DFT results

Y2Au2Pb (space group P42/mnm), Sb substituting for Pb, 1 in 8 / r2SCAN / density of states within about 0.4 eV of the Fermi energy 0.432 states/eV per atom
GaAlSe3 (space group C2/m), sheet, 1 layer / rev-vdW-DF2 / conduction-band effective mass 0.24 m₀
Mn6Co5Pt (space group Immm), (001) surface, 18.2 Å film / r2SCAN / mean distance to the closest neighbouring atom 2.471 Å / film thickness t from the outermost nuclear positions 16.50 Å / minimum distance between any two atoms 2.445 Å
RbCrSe2 (space group R-3m), neutral Rb interstitial, 28-atom cell / MS0 / theoretical maximum gap around the Fermi energy 1.636 eV / theoretical ε(lowest unoccupied) − ε(highest occupied) 0.000 eV
SrRh2Zn, (11-20) slab, slab thickness of about 11 Å, indexed in the ordered cell, Rh atoms nearest the surface replaced with Ir / vdW-DF3-opt1 / E_vac − EF 4.13 eV
Cu2O (space group Cmcm), (100) surface, 7.4 Å film / r2SCAN / mean distance to the closest neighbouring atom 1.838 Å / film thickness t from the outermost nuclear positions 6.624 Å / minimum distance between any two atoms 1.826 Å
tetragonal LaPd9In2 (space group P4/mmm), In-site Cd (CdIn), 1-in-4 replacement / r2SCAN / substitution energy 0.84 eV
orthorhombic Mg5AuZn2 (space group Fmmm), neutral Mg monovacancy (VMg) (6-fold site), 32-atom supercell / r2SCAN / average nearest-neighbor outward relaxation at the defect site -0.536 Å / maximum change in position of a host atom 2.727 Å